Simulation summary

MgPd₅ [Cmmm], -1.2% biaxial strain parallel to (001)
functional: GGA-PBEsol
minimum optical phonon frequency ω_min at the Γ point (imaginary modes negative): 123.7 cm-1

Y₂PtPd [Fm-3m]
functional: PET-MAD-S 1.6 (machine-learned potential)
minimum optical phonon frequency ω_min at the Γ point (imaginary modes negative): 69.41 cm-1

ordered GaP₀.₈Sb₀.₂ [Imm2], +0.5% biaxial strain parallel to (100)
functional: GGA-PBEsol
minimum optical phonon frequency ω_min at the Γ point (imaginary modes negative): 54.85 cm-1

CoPtCu [Imm2]
functional: GGA-PBEsol
minimum optical phonon frequency ω_min at the Γ point (imaginary modes negative): 145.2 cm-1

Sc₂SbSe [R-3m]
functional: r²SCAN
minimum optical phonon frequency ω_min at the Γ point (imaginary modes negative): 140.3 cm-1
ρ_ph(300 K) in the ab plane: 31.74 μΩ·cm
ρ_c (phonon-limited, 300 K): 33.89 μΩ·cm
λ_ep: 0.408
electronic mean free path ℓ at 300 K: 5.221 nm

Mg2C [Fm-3m], +1.5% biaxial strain in the (001) plane
functional: vdW-DF-cx
minimum optical phonon frequency ω_min at the Γ point (imaginary modes negative): 355.2 cm-1

Ti₄PAsBiSb [P2/m], +1.5% biaxial strain parallel to (001)
functional: GGA-PBEsol
minimum optical phonon frequency ω_min at the Γ point (imaginary modes negative): 58.21 cm-1

Cu2Ga2SeTe3 [C2]
functional: r²SCAN
minimum optical phonon frequency ω_min at the Γ point (imaginary modes negative): 60.79 cm-1